Compound  System  Functional  Share of the named motion in the band [%]
α-cristobalite SiO2(101) slab bearing 4.9 single silanols (≡Si-OH) per square nanometer of surface  band of the rock of CH3 bonded to Si (the highest in wavenumber of 3 such; 3 modes per cell) at the reacting site before the step O-SiMe3* + HfCl4 → O-HfCl3* + SiMe3Cl (earlier: SiMe3(NMe2) binds at O-H and loses NMe2 as HNMe2), cell covering 1.6 square nanometres  r²SCAN+rVV10  68